Simulation summary

With rev-vdW-DF2, we obtain for an ordered monolayer of the phosphonic acid C12H27O3P (R-PO(OH)2 → RPO3* + H2, R = dodecyl) on clean Cu(100) single-crystal surface (Γ = 3.94 molecules nm⁻², 1/cell) (remark: this kind of calculation missed its lab check) a SAM thickness (uncoated surface's top atom to molecules' top atom, H atoms excluded) of 13.9 Å.
Calculations on tetragonal P42/nmc Hf$_{0.5}$Zr$_{0.5}$O$_2$ with Bi substituting 12.5% of the cation sites and charge-compensating vacancies on 3.12% of the O sites (σ = 0, single SQS configuration, Hf$_{14}$Zr$_{14}$Bi$_4$O$_{62}$) with hybrid DFT (HSE06) (remark: the same calculation in r2SCAN+rVV10 missed its lab check; the tetragonal cell is distorted, and is tetragonal only on average) yield a one third of the trace of the static dielectric tensor at fixed strain of 35.9, a minimum principal static dielectric constant (clamped, constant strain) of 23.3, a middle eigenvalue of the static dielectric tensor at fixed strain of 36.5 and a highest principal static relative permittivity at constant strain of 47.7.
Calculations on Mo_W–H_ad complex in free-standing monolayer 2H-WS$_2$ with rev-vdW-DF2 (remark: such values missed their lab check) yield an E(0/1-) - E$_{VBM}$ of 1.62 eV, an E$_{CBM}$ - E(0/1-) of 0.25 eV and an absolute (0/-1) transition level (vacuum level = 0) of -4.31 eV.
With PBEsol on HSE06 geometries, we obtain for Sb$_{Zn}$ in zinc monoxide (charge +2, spin 1/2, about C3v symmetry, nucleus: Zn with 4 O at 1.96 to 2.05 Å, 5.16 Å from the atom with the most spin) (remark: this charge is never the stable one; the isotropic part lacks core polarization) a ⁶⁷Zn Fermi contact parameter a of 2.58 MHz and a ⁶⁷Zn dipolar hyperfine coupling T (A∥ = a$_{iso}$ + 2T) of 0.35 MHz.
Calculations on sigma-5 (210)[001] symmetric tilt grain boundary in fcc Rh with W impurity (optimal segregation site, A = 0.81 nm² per solute atom) with DFT (r2SCAN) yield a d$_{min}$(W-Rh) at the W solute of 2.57 Å, a Bader charge of solute W of 1.18 e and a Voronoi atomic volume of segregated W of 13.6 Å3.
Calculations on perovskite-structured SrTiO$_3$ ((110) film at +2% biaxial strain, space group Cc, pseudocubic axes a ≤ b, single domain at 0 K and fixed strain) with r2SCAN+rVV10 with PBEsol's Born charges and ε∞ (remark: this method missed its lab check; the cell is polar, so this may be a frozen ferroelectric's response; omits the quantum motion that keeps real SrTiO3 non-polar) yield an avg. static dielectric constant κ of 114, a static dielectric constant perpendicular to the film of 117, a zero-frequency relative permittivity along a of 131, a b-axis static dielectric constant of 131 and a static dielectric constant along c of 80.6.
Calculations on F on O's site in amorphous InGaZnO4 (cooled at 3 K/ps) (at an O site originally bonded to Zn at 1.99 Å, In at 2.03 Å, In at 2.05 Å) with DD-PBE0 (remark: a learned potential made the glass; not checked against measurements; one site in one model; the ion has left its site, so it's more like an interstitial near a neutral vacancy) yield an E$_{CBM}$ - E(1+/1-) of -0.23 eV.
Calculations on the reaction Si2H6* + F* → SiH3SiH2* + HF* on Si-terminated Mo5Si3(110) with harmonic transition-state theory on rev-vdW-DF2 (remark: this method missed its lab check on barriers; an earlier saddle may be higher; a reactant or product has no intact minimum) yield a 300 °C reverse rate constant per site at unit coverages, log10(k/s⁻¹) of 6.6.
Calculations on an isolated [110] nanowire with a diameter of 1.27 nm, made of molybdenum (Im$\bar{3}$m, no. 229) (36 atoms in one repeat length) with RPBE on rescaled r2SCAN geometries (remark: this method missed its lab check on elements' work functions) yield a Φ of 3.73 eV.
With DFT (LDA), we obtain for polar orthorhombic (Pca21) Hf0.5Zr0.5O2 with S on 6.25% of the anion sites (σ = 0, single SQS configuration, Hf$_{16}$Zr$_{16}$O$_{60}$S$_4$) a one third of the trace of the static dielectric tensor at fixed strain of 25.2, a static dielectric constant along the long a axis at fixed strain of 21.7, an ε$_{22}$^S (static) of 25.3 and a static dielectric constant along the polar c axis at fixed strain of 28.5.
With DFT (LDA), we obtain for perovskite SrTiO3 with 1 Ba for Sr in 4 formula units ((110) film at 0% biaxial strain, space group Pm, pseudocubic axes a ≤ b, single domain at 0 K and fixed strain) (remark: the same calculation in r2SCAN+rVV10 missed its lab check; for one orientation of the dopants; seems to include a switch that may be irreversible; the cell is polar, so this may be a frozen ferroelectric's response; its symmetry isn't settled; r2SCAN+rVV10 missed a lab check of how strain shifts anatase's soft mode; omits the quantum motion that keeps real SrTiO3 non-polar) an induced out-of-plane polarisation at a field of 1 MV/cm, in the softer sense of 37.99 μC/cm² and an energy-storage density W at 1 MV/cm normal to the film in the softer sense of 4.74 J/cm³.
Calculations on a C atom (bonded to 3 H and Si; C-Si 1.84 Å) of intact adsorbed SiMe2(NMe2)2 on a-Al$_2$O$_3$ with OH coverage of 7.2 nm⁻² (surface concentration Γ = 0.90 nm⁻²) with r2SCAN ΔSCF on r2SCAN+rVV10 geometries (remark: not checked against measurements; one small patch, and a learned potential made the glass; the surface is metastable, as it has a lower form) yield a ΔBE(C 1s) relative to C bonded to 3 H and 1 Si in Me2Si(NMe2)2(g) of 0.08 eV, an initial-state component of the C 1s chemical shift with respect to C with one Si and 3 H neighbours in bis(dimethylamino)dimethylsilane vapour of 0.99 eV and a final-state (FS) component of the C 1s core-electron binding energy shift from C coordinated by 3 H and one Si in gas-phase bis(dimethylamino)dimethylsilane (BDMADMS) of -0.91 eV.
With ωB97M-V//ωB97X-D3(BJ), we obtain for the gas-phase dissociative ionization e⁻ + Rh(EtCp)(CO)2 → Rh(CO)2⁺ + EtCp + 2 e⁻ (remark: not checked against measurements; a ground state's spin is unsure) a thermodynamic threshold (T = 0 K) of 11.39 eV.
Calculations on Si-Si scission by OH⁻(aq) (Si model cluster: SiH(SiH$_3$)F-SiH$_3$) (with 3 extra explicit water molecules and 1 M etchant, via an associative route) with ωB97M-V/SMD//B3LYP-D4 (remark: this method missed its lab check) yield an electronic energy change from the isolated reactants to the product complex of -175.0 kJ mol⁻¹.
Calculations on the gas-phase dissociative electron attachment e⁻ + Al(allyl)Me2 → AlMe2 + allyl⁻ with ωB97M-V//ωB97X-D3(BJ) (remark: not checked against measurements) yield a thermodynamic threshold (T = 0 K) of 2.55 eV.
With r2SCAN+rVV10, we obtain for wurtzite AlN with Mg on 25% of the cation sites and Ta on 12.5% of the cation sites ((0001) film at -3% biaxial strain, one quasi-random Al30Mg12Ta6N48 cell) (remark: this method missed its lab check) a squared thickness-mode coupling factor k_t² of 5.3 %.
Calculations on the H-transfer step from adsorbed CH$_2$NH$_2$ to the Ni(111) surface, CH$_2$NH$_2$* → CHNH$_2$* + H* with RPBE//rev-vdW-DF2 (remark: not checked against measurements) yield a surface reaction energy ΔE, each adsorbate in its own cell of 0.14 eV.
With harmonic transition-state theory on rev-vdW-DF2, we obtain for splitting of chemisorbed SiClI$_2$ into adsorbed SiI$_2$ and a chlorine adatom on Si-terminated NbSi$_2$(10$\bar{1}$2) (remark: this method missed its lab check on barriers) a log10(k$_1$/s⁻¹), forward step, T = 200 °C of 9.0, a log10(k$_1$/s⁻¹), forward step, T = 300 °C of 9.7 and a log10(k$_1$/s⁻¹), forward step, T = 400 °C of 10.1.
With harmonic transition-state theory on r2SCAN+rVV10//rev-vdW-DF2, we obtain for the Langmuir–Hinshelwood reaction between Al(CH$_3$CH(CH$_2$)CH$_3$)2* and TiF$_4$* giving Al(CH$_3$CH(CH$_2$)CH$_3$)2F* and TiF$_3$* on an Al-terminated γ-TiAl(110) slab (remark: the same calculation in rev-vdW-DF2 missed its lab check on barriers; the energy of spin polarization is rev-vdW-DF2's; no saddle was found on the path; the slab's lower magnetic state isn't used) a 300 °C reverse rate constant per site at unit coverages, log10(k/s⁻¹) of 13.0.
Calculations on the midpoint configuration between AbC AcB and AbC BaC in antiparallel-stacked bilayer SnS$_2$ (-2% in-plane biaxial strain, sites labeled bottom to top, uppercase for anions and lowercase for cations) with HSE06-D3(BJ) on r2SCAN+rVV10 geometries (remark: not checked against measurements; sensitive to the layer spacing, which this method didn't relax) yield an energy measured from that of the AbC AcB stacking sequence of 21.47 meV per unit cell.
Calculations on the surface reaction Al(CH3)2(ads) + RuCl2(CO)3(ads) → Al(CH3)2Cl(ads) + RuCl(CO)3(ads) on Ru(0001) with r2SCAN+rVV10//rev-vdW-DF2 (remark: the same calculation in rev-vdW-DF2 missed its lab check; only an estimate, as no saddle converged) yield a barrier height from the separately adsorbed reactants of 0.08 eV.
With r2SCAN+rVV10, we obtain for the band of the skeletal bend at C bonded to three C and N (mixed with the skeletal bend at Mo bonded to three N and O; rock of CH3 bonded to C; the 2nd highest in wavenumber of 3 such; one mode per cell) at the reacting site after the step O-H* + Mo(NtBu)2(NMe2)2 → O-Mo(NtBu)2(NMe2)* + HNMe2 on α-cristobalite SiO2(101) with 4.9 single silanols per nm² (1.6 nm² cell) (remark: the product may have lower forms) a contrib. of named motion to band of 46 %.
Calculations on wurtzite GaN with Ca on 25% of the cation sites and Zr on 25% of the cation sites (stress-free, one quasi-random Ga24Ca12Zr12N48 cell, lowest unconstrained path found for polarization reversal in 48 formula units) with r2SCAN+rVV10 (remark: not checked against measurements) yield a polarization switching barrier of 40.1 meV per formula unit.
Calculations on a single F-for-Ir substitution in the uppermost atomic plane of Ir(100) (F does not stay on-site when relaxed) with RPBE on rescaled rev-vdW-DF2 geometries (remark: the same calculation in rev-vdW-DF2 missed its lab check on pure metals; the real surface reconstructs, unlike this one) yield a substitutional formation energy E$_f$ (μ_F from gaseous HF minus 1/2 H$_2$, μ_Ir from bulk solid Ir) of 0.72 eV and a segregation energy relative to the equivalent site 3.8 Å below the surface (negative if this site is favored) of -3.94 eV.